Calculated properties

Pt1 Se1 Te1(11-20) surface [P3m1] (3.9 Å film) was studied in DFT (r2SCAN), where its conduction band minimum below the vacuum level equals 4.2 eV. Within DFT (PBEsol), a (100) film of O2 Zr1 (about 8 Å thick, with Se for the outermost O) is found to have a conduction band minimum below the vacuum level of 4.6 eV. Within HSE06@PBE, Cd1 Hg1 S3 Zn1(11-20) surface [P3m1] (8.2 Å film) is found to have a conduction band minimum below the vacuum level of 4.3 eV. A sheet of Sn5S9Se [Cm] (1 layer) was studied in DFT (LDA) (remark: doubtful), where its conduction band minimum below the vacuum level equals 5.4 eV. Within DFT (PBEsol), a sheet of In1 Sb2 Sc1 Te6 (remark: doubtful) is found to have a conduction band minimum below the vacuum level of 4.8 eV. The (11-20) surface of MgCd4Se5 [R3m] (4.4 Å film) was studied in DFT (PBE), where its conduction band minimum below the vacuum level equals 3.8 eV. O4 Rh1 Ta1(110) surface [I4<sub>1</sub>md] (9.5 Å film) was studied in DFT (LDA), where its conduction band minimum below the vacuum level equals 6.4 eV. monoclinic AlNbO<sub>4</sub>(100) surface (5.8 Å film) was studied in DFT (PBEsol), where its conduction band minimum below the vacuum level equals 3.9 eV. Within vdW-DF-C09, a sheet of As2 Cl2 Lu1 V1 [Pm] (1 layer) (remark: doubtful) is found to have a conduction band minimum below the vacuum level of 5.0 eV. Within optB86b-vdW, a sheet of Ag1 N1 O2 [Imm2] (3 layers) is found to have a conduction band minimum below the vacuum level of 5.9 eV. Within HSE06@PBE, cotunnite-type BaCl<sub>2</sub>(001) surface (14.0 Å film) is found to have a conduction band minimum below the vacuum level of 1.2 eV. Within DFT (LDA), a (001) film of Cl1 In1 (about 9 Å thick, with Au for the outermost In) is found to have a conduction band minimum below the vacuum level of 4.1 eV.